PBEsol at r²SCAN's lattice run on diamond cubic Si [Fd-3m], S on Si's site next to interstitial N, charge +1, Cs symmetry, local vibrational mode: the 2nd highest of 3 finished: harmonic wavenumber (64-site cell, one k-point) = 689 cm-1